Simulation summary

At the r2SCAN meta-GGA level, a neutral Pt vacancy in WMoPt2 (space group P4/mmm) (32-atom cell, from the pure elements) shows an E_f of 2.87 eV.
At the HSE06 hybrid DFT level, a Bi substitutional on Sn (Bi(Sn)) (site 1 of 3) in Sn₃Sb₄ (space group C2/m) (1/18 substitution) shows a substitution energy of 0.21 eV.
At the DFT (PBEsol) level, the (0001) surface of MgSnP (space group R-3m) (9.1 Å film) shows an E_vac − E_VBM of 3.31 eV.
According to SCAN+rVV10, the (100) surface of NbCo5 (space group Cmmm) (7.1 Å film) (remark: doubtful: it includes the strain energy of another functional's geometry) has a surface formation energy of 2.54 J/m².
According to r2SCAN meta-GGA, a neutral Si-on-Cu antisite (Si(Cu)) in Sr₂Ir₂CuSi₃ (space group Amm2) (32 atoms/cell) has an average outward breathing displacement of the defect's nearest neighbours of 0.003 Å and a maximum host-atom displacement Δr_max of 0.041 Å.
At the DFT (PBEsol) level, a (100) slab of CaFe₂SiP (space group I4mm) (7.7 Å thin film) shows a near-Fermi-level density of states (DOS, window half-width ≈ 0.2 eV) of 0.785 states/eV per atom, a near-EF spin polarization of -34.55 % and a highest spin magnetic moment among all atomic sites of 1.604 μ_B.
At the HSE06 hybrid DFT level, the (10-10) surface of Nb2W4Mo3 (space group P-3m1) (7.8 Å film) (remark: doubtful: it includes the strain energy of another functional's geometry) shows a surface formation energy of 3.53 J/m².
According to DFT-LDA, Pd5AuInSb (space group Amm2) has a near-Fermi-level density of states (DOS, window half-width ≈ 0.4 eV) of 0.430 states/eV per atom.
At the HSE06 hybrid DFT level, a (110) slab of SrAg₂Al₂ (space group P4/nmm) (4.4 Å thin film) shows a computed band gap of 0.00 eV.
According to PET-MAD-S 1.6 (machine-learned potential), a (001) slab of Ta₃Mo₈ (space group C2/m) (11.9 Å thin film) has a surface formation energy of 3.42 J/m².
According to SevenNet-0 (machine-learned potential), Ni₃AuInBi (space group P3m1) (remark: without LO-TO splitting) has a top zone-centre optical mode of 178 1/cm.
According to DFT (PBEsol), a (110) slab of Al₂CS (space group I4̄2d) (7.1 Å thin film) has a surface formation energy of 1.58 J/m².
At the HSE06 hybrid DFT level, a (100) slab of Ti₄MoN₄ (space group I4/m) (9.9 Å thin film) (remark: doubtful: it includes the strain energy of another functional's geometry) shows a surface formation energy of 2.45 J/m².
According to r2SCAN meta-GGA, a (001) slab of cubic calcium zirconium hexafluoride (4.3 Å thin film) has an electron affinity (EA) of 2.48 eV.
According to r2SCAN meta-GGA, a Pb substitutional on Sc (Pb(Sc)) in ScAl₃C₃ (space group P6₃/mmc) (1/6 substitution) has an a of 3.363 Å, a lattice constant c of 16.90 Å, an avg. dopant–NN distance (6 neighbors) of 2.549 Å and a relative variation of the volume per atom of 2.009 %.
At the HSE06 hybrid DFT level, a Sc substitutional on Te (Sc(Te)) (next to 3 As) in Ge₂As₂Te₅ (space group P3̄m1) (1/20 substitution) shows a computed largest gap near EF of 0.226 eV and a computed highest occupied to lowest unoccupied eigenvalue gap of 0.000 eV.